First-principles data

[LAK on r²SCAN geometries] amorphous In-Ga oxide (In:Ga = 1:2), O atom (bonded to 3 In and 1 Ga at 1.99 to 2.20 Å), defect-free, quenched sample 4 (remark: such values missed their lab check; a learned potential made the glass): quadrupole coupling C_Q of ¹⁷O = -1.28 MHz
[LAK on r²SCAN geometries] a-Ga₂O₃, O vacancy holding one H (charge 0; as H on metal; the missing O was bonded to 3 Ga; nearest metals Ga at 1.7 Å, Ga at 2.5 Å, Ga at 2.7 Å, Ga at 3.2 Å and Ga at 3.7 Å) (remark: not checked against measurements; a learned potential made the glass; this form is never the stable one in HSE06): standard deviation of the whole ESR pattern from In, Ga and H hyperfine splittings = 199.0 mT, standard deviation of the whole ESR pattern from In, Ga and H hyperfine splittings (without the nucleus that adds most) = 4.4 mT, participation ratio of the spin (as a share of a cell of about 180 atoms) = 0.017
[LDA] antipolar orthorhombic (Pbca) Hf₀.₇₅Zr₀.₂₅O₂ doped with 6.25 cat.% Sr, charge-compensated by oxygen vacancies on 3.12% of the O sites, fully relaxed, single Hf₂₃Zr₇Sr₂O₆₂ SQS (remark: not checked against measurements): energy relative to the polar Pca21 phase = -25.1 meV per formula unit
[r²SCAN+rVV10] surface-hydroxylated α-Al₂O₃(0001) with bridge-bonded OH at an areal density of 15.3 nm⁻², band of the Ru-C stretch of C bonded to O and Ru (mixed with the skeletal bend at C bonded to O and Ru; skeletal bend at Ru bonded to six C and O; one mode per cell) at the reacting site after the step Ru(chd)(CO)3 → Ru(chd)(CO)2* + CO (chd = 1,3-cyclohexadiene), in-plane cell area of 1.4 nm² (remark: the product may have lower forms): mean length of the stretching bonds = 1.868 Å, Cartesian force constant between the bond's two atoms (along the bond) = 12.5 eV/Å², share of the named motion in the band = 28 %
[r2SCAN] HfC (Fm-3m), Fe migration by the vacancy mechanism, on C's site, paired with a vacancy of C: magnetic moment of Fe (in the lowest state) = 2.35 μB, relaxation volume (in the lowest state) = 12.2 Å³, shortest Fe-Hf distance (in the lowest state) = 2.45 Å, shortest Fe-C distance (in the lowest state) = 3.19 Å
[harmonic transition-state theory on r²SCAN+rVV10//rev-vdW-DF2] the reaction Mo((CH3)3CN)2(N(CH3)2)(NH2)* → Mo((CH3)3CN)2(HN(CH3)2)(NH)* on Mo/N-terminated β-Mo2N(001) (remark: the same calculation in rev-vdW-DF2 missed its lab check on barriers): log10 of the backward rate constant in s⁻¹ (300 °C) = 9.0
[r²SCAN+rVV10 with HSE06 band edges] In₃AlAs₄ (#215), Pt interstitial (Ptᵢ), ordered alloy, chemical potentials referenced to the elemental phases (remark: a lower state may be missing; not checked against measurements): formation energy with Fermi level in mid gap = 1.34 eV, most stable charge with Fermi level in mid gap = 0.00 e
[LAK on r²SCAN geometries] amorphous Ga-Zn oxide (Ga:Zn = 1:5), Zn atom (bonded to 4 O; 3.80 Å from the defect) at an O vacancy holding one H (charge -1; as H on metal; the missing O was bonded to 1 Ga and 2 Zn; nearest metals Ga at 1.5 Å, Zn at 1.5 Å, Zn at 1.9 Å, Zn at 3.1 Å and Zn at 3.2 Å) (remark: such values missed their lab check; a learned potential made the glass; it may ionize in a larger cell; metals trap two of the electrons, and in HSE06 such forms are almost never as stable as charge +1): quadrupole coupling C_Q of ⁶⁷Zn = -19.6 MHz
[HSE06 on r²SCAN geometries] amorphous In-Ga oxide (In:Ga = 1:5), O atom (bonded to 1 In and 2 Ga; 3.19 Å from the defect) at an O vacancy holding one H (charge -1; as H on metal; the missing O was bonded to 1 In and 2 Ga; nearest metals Ga at 1.4 Å, Ga at 1.6 Å, In at 2.4 Å, Ga at 2.8 Å and Ga at 3.4 Å) (remark: such values missed their lab check; a learned potential made the glass; metals trap two of the electrons, and in HSE06 such forms are almost never as stable as charge +1): quadrupole coupling C_Q of ¹⁷O = 6.00 MHz
[PBEsol at r²SCAN's lattice] 4H-SiC, Ti–Si defect pair (Ti_Si–Si_C), 4H structure, net charge 0, C3v-symmetric geometry: mean distance from Si to 3 Si neighbours (for the defect's Si) = 2.188 Å
[HSE06] rhombohedral BaTiO₃ (#160), Fe interstitial (Feᵢ) (remark: a lower state may be missing; less sure for a partly filled d or f shell; the host's gap is unsure; this method missed its lab check): transition level above valence band (+4/+3) = 0.54 eV, transition level below conduction band (+4/+3) = 3.62 eV, transition level above valence band (+3/+2) = 2.74 eV, transition level below conduction band (+3/+2) = 1.42 eV
[RPBE] Pd₂Si (#189), Fe₂P structure, sheared on the (011̄0) plane in the [0001] direction, all other stresses zero (remark: past the first instability in r2SCAN): true shear stress (at 18.4% shear strain) = 9.55 GPa, true shear stress (at 19.2% shear strain) = 7.08 GPa, true shear stress (at 21% shear strain) = 4.35 GPa
[r²SCAN+rVV10//rev-vdW-DF2] HCOO adsorbed on Rh(111) precovered with 1.9 acac per nm², 1.57 nm² cell, acac: acetylacetonate (remark: the same calculation in rev-vdW-DF2 missed its lab check on clean surfaces; the slab's lower magnetic state isn't used): formation energy (against H2O(g), CH4(g) and H2(g)) = 1.06 eV
[r²SCAN-D4//ωB97X-D3(BJ)] gaseous RhCp(NCMe), name: (acetonitrile)(cyclopentadienyl)rhodium (remark: not checked against measurements): vertical ionization energy = 7.37 eV, adiabatic ionization energy (the cation is rearranged) = 6.18 eV, vertical electron affinity = 0.72 eV
[HSE06 on r²SCAN+rVV10 geometries] polar orthorhombic (Pca21) ZrO2 with Ce on 12.5% of the cation sites, (111) film at +2% biaxial strain, one quasi-random Zr28Ce4O64 cell, uniform polarization reversal with oxygen crossing the cation planes, through Pbcm: calculated band gap (at the transition state) = 3.7 eV
[PW6B95-D3(BJ)//ωB97X-D3(BJ)] an intermediate of the gas-phase ligand exchange Co(Me-amd)2 + Zn(C2H5)2 → Co(Me-amd)(C2H5) + Zn(Me-amd)(C2H5), quartet, with both the old and the new bonds; Me-amd: N,N'-dimethylacetamidinate (remark: not checked against measurements): enthalpy at 298 K relative to the separated reactants = -68.5 kJ/mol
[RPBE//rev-vdW-DF2] CH₃CH₂OH* → CH₃CHOH* + H* on Ru(0001) already carrying 2.9 × 10¹⁴ CH₂CHCH₂/cm², in-plane cell area 1.02 nm² (remark: not checked against measurements): reaction energy (each species adsorbed separately) = 0.38 eV
[r2SCAN] Mo (#229), Mn_Mo-C_i pair, supercell, N_sites = 108: Mn-C distance (in the most stable configuration found) = 1.85 Å
[PBEsol ΔSCF on HSE06 geometries] amorphous HfO2 on amorphous InGaZnO4, Ga atom (bonded to 3 O at 1.85 to 1.92 Å and 1 In at 2.77 Å; 1.5 Å from the defect's centre; 6.8 Å into the amorphous InGaZnO4 from the interface) at an O vacancy (charge 0; 6.3 Å into the amorphous InGaZnO4 from the interface) in a stack (remark: atoms' shifts narrowly missed their lab check; one small model of the interface; includes a wider rearrangement of the stack): core-level Ga 2p binding-energy shift (relative to the same atom without the defect) = -0.29 eV, initial-state part of the Ga 2p shift (relative to the same atom without the defect) = 0.32 eV, final-state (screening) part of the Ga 2p shift (relative to the same atom without the defect) = -0.61 eV
[ωB97X-D3(BJ)] gas-phase ligand exchange VOCl3 + Al(N(CH3)2)3 → VO(N(CH3)2)Cl2 + Al(N(CH3)2)2Cl: V-N distance (new bond in the first product) = 1.77 Å, V-N Mayer bond order (new bond in the first product) = 1.24, Hirshfeld charge on the V in the first product = 0.45 e, Al-Cl distance (new bond in the second product) = 2.10 Å, Al-Cl Mayer bond order (new bond in the second product) = 1.13, Hirshfeld charge on the Al in the second product = 0.57 e
[r2SCAN] a-In-Zn-O (cation ratio In:Zn = 2:1), In atom (bonded to 6 O; 2.54 Å from the defect) at interstitial H (charge -1; as a hydroxyl; nearest metals Zn at 2.4 Å, In at 2.5 Å, Zn at 2.8 Å, Zn at 2.8 Å and Zn at 2.9 Å) (remark: not checked against measurements; a learned potential made the glass; it may ionize in a larger cell; metals trap two of the electrons, and in HSE06 such forms are almost never as stable as charge +1; includes a lasting rearrangement of the glass; without the cell's charged background, about 0.2 eV higher per unit of positive charge; with the core hole its sign may differ): initial-state In 1s binding-energy shift (relative to its element's mean in the defect-free film) = 0.04 eV, initial-state In 1s binding-energy shift (relative to the same atom without the defect) = -0.18 eV
[r2SCAN] 2H-WSe₂, N–Cl defect pair (N_Se–Cl_Se), 2H polytype, at the measured lattice, charge 0, C3v symmetry, atom: the defect's N, with 3 W as neighbours: single-atom (Einstein) wavenumber (stiffest axis, with all other atoms held) = 605 cm-1, single-atom (Einstein) wavenumber (middle axis, with all other atoms held) = 601 cm-1, single-atom (Einstein) wavenumber (softest axis, with all other atoms held) = 553 cm-1
[r²SCAN with semicore states] amorphous In-Ga-Zn oxide (In:Ga:Zn = 1:3:6), O atom (bonded to 2 Ga and 2 Zn at 1.85 to 2.25 Å), defect-free, quenched sample 8 (remark: such values missed their lab check; a learned potential made the glass): quadrupole coupling C_Q of ¹⁷O = -2.42 MHz
[r²SCAN+rVV10] bare monoclinic HfO2(001), N atom (in C2H6N; bonded to 2 C, and to Hf of the surface) of reacted SiH(NMe2)3 (split into C4H13N2Si (on Hf and O) and C2H6N (on Hf)), coverage 0.95 per nm² (remark: the surface is metastable, as it has a lower form; other products may be lower): bond length N-C = 1.45 Å, bond length N-Hf (to the surface) = 2.03 Å, height above the adsorbate-free surface's top heavy atom = 0.9 Å
[ωB97M-V/C-PCM//B3LYP-D4] the aqueous cleavage of the Y-O bond of YCl2(H2O)-OY(OH)2(H2O) (a cluster model of Y2O3) by H3PO4, 3 further explicit waters, etchant at 1 mol/L, a path on which the metal first binds the new group (remark: this method missed its lab check; includes the metal's uptake of water; the metal may hold too few waters; forms with a further bridge, which can be much lower, were left out): Gibbs energy of the third intermediate relative to the separated reactants (with the bond whole and a new group other than water on the metal, 25 °C) = -186.6 kJ/mol, Gibbs energy of the fourth transition state relative to the separated reactants (Y-O breaks, 25 °C) = -193.0 kJ/mol
[PBEsol + non-self-consistent spin-orbit coupling on rescaled r²SCAN geometries] Pd2Al3 (P-3m1), free-standing 0.44 nm thick (10-10) film, 4 atomic layers, both faces Al-terminated, 300 K, current along [1-210] (remark: not checked against measurements; very sensitive to the Fermi level): ballistic conductance per width (Fermi level shifted by -0.2 eV) = 2.25 G₀/nm, ballistic conductance per width (Fermi level shifted by -0.1 eV) = 1.32 G₀/nm, ballistic conductance per width (Fermi level shifted by +0.1 eV) = 4.59 G₀/nm, ballistic conductance per width (Fermi level shifted by +0.2 eV) = 4.69 G₀/nm
[PBEsol + Kubo-Greenwood] TiSi2 (Fddd), randomly placed S atoms on Si sites, 11.9 per 100 lattice sites, or 18% of the Si sites, atoms at rest, averaged over directions: residual resistivity = 90.8 μΩ cm, residual resistivity per defect concentration = 7.6 μΩ cm per % of sites
[LAK on r²SCAN geometries] manganese-doped P6₃mc ZnO with 1.39% substitution on the zinc sublattice (5.9×10²⁰ dopant atoms/cm³), periodically repeated neutral dopants, lattice constants fixed at the undoped r2SCAN values, no SOC (remark: not checked against measurements): band velocity relative to the undoped band's (corrected for the array's band folding, conduction band, at the level that one electron per dopant would reach) = 1, spectral weight kept by the unfolded band (conduction band, at the level that one electron per dopant would reach) = 100 %, share of the band on Mn (conduction band, at the level that one electron per dopant would reach) = 0.7 %, share of the band on the replaced atom before doping (conduction band, at the level that one electron per dopant would reach) = 0.7 %
[r2SCAN] interstitial Sn impurity in hydrogenated silicon carbonitride dielectric (amorphous SiCN:H, [H] = 21 at.%), total charge 0, sample mean over the set of cells (remark: not checked against measurements; the glass is a bond-switching model; the guest binds to a flaw of the glass in some cells; a lower path may be missing; the glass settles at the lowest site, which raises the barrier): barrier to migrate 10 Å from its lowest site = 3.38 eV
[rev-vdW-DF2 on r²SCAN+rVV10 geometries] single C atom on free-standing 1L h-BN with a four-atom vacancy of one B plus its three first neighbours (remark: barely checked against measurements): binding energy (at its deepest site, against the free atom, positive if bound) = 5.72 eV, energy relative to an adatom on the pristine sheet (at its deepest site) = -4.58 eV
[HSE06] wurtzite GaN (P63mc), Al on Ga's site next to F on N's site, charge +1, spin 1/2, about Cs symmetry, nucleus: Ga with 4 N at 1.94 to 1.95 Å, 3.13 Å from the atom with the most spin, mean of 2 alike (remark: this charge is never the stable one; the sign means little, as η is near 1): quadrupole coupling eQVzz/h of ⁶⁹Ga = -3.57 MHz, field-gradient asymmetry η = 0.93
[HSE06] As vacancy near the interface of pseudomorphic Al₀.₂₅Ga₀.₇₅As on GaAs(001), depth 6.4 Å in GaAs from interface 1, 4 Ga nearest neighbours (remark: one site in one model): net spin moment (charge state 0) = 1 μB, shortest distance across the vacancy, Ga-Ga (charge state 0) = 2.89 Å, largest Hirshfeld spin of one atom, on Ga (charge state 0) = 0.31 μB